{"formula": "trigonal BeCl2", "sg": "#152", "xc": "r2SCAN", "remark": "doubtful", "hole mass (harmonic mean over directions) [m_e]": 4.782}